First-principles data

formula, system, theory, remark, molecular adsorption energy (negative if bound) [eV]
"W (110), bare", "tetrakis(dimethylamido)hafnium adsorbed on a full inhibitor layer of butyltrihydroxysilane (bound by Si(nBu)(OH)3 → SiC4H11O3* + ½ H2; 5.4 per nm²), 1.48 nm² cell", rev-vdW-DF2//r2SCAN+rVV10, not checked against measurements, -0.49
bare Mo(110), "(tert-butylimido)tris(dimethylamido)tantalum adsorbed on a full inhibitor layer of (dimethylamino)trimethylsilane (bound by SiMe3(NMe2) → SiC5H14N* + ½ H2; 2.0 per nm²), 1.54 nm² cell", rev-vdW-DF2//r2SCAN+rVV10, not checked against measurements, -0.52
"Ru (0001), bare", "tricarbonyl(trimethylenemethane)ruthenium adsorbed on a full inhibitor layer of pinacolborane (bound by HBpin → BC6H12O2* + ½ H2; 2.5 per nm²), 1.57 nm² cell", optB88-vdW//r2SCAN+rVV10, not checked against measurements, -0.54
"Cu (111), bare", "bis(ethylcyclopentadienyl)ruthenium adsorbed on a full inhibitor layer of imidazole (bound by imidazole → C3H3N2* + ½ H2; 6.1 per nm²), less one molecule per cell,, 1.48 nm² cell", optB88-vdW//r2SCAN+rVV10, not checked against measurements, -0.87